DFT results

formula; space group; case; functional; result
Na5Fe3O8; P1; -; r²SCAN+U; density 3.41 g/cm³
V3LiO2N2; P6_3/mmc, no. 194; -; DFT-r2SCAN; "shear modulus 180 GPa; Young's modulus 433 GPa"
TiMnCo3Sn2 intermetallic; R-3m, no. 166; -; DFT-r2SCAN; volume 15.1 Å³/atom
lithium manganese nickel silicide (LiMnNiSi); F-43m, no. 216; double counting: fixed, kelvin: 600; PBEsol+DMFT at 600 K with a fixed double counting; magnetic ions' share of the states at the poorer edge of the gap by DMFT, taken as 0 if there is no gap or a wide band sets it 0.0 %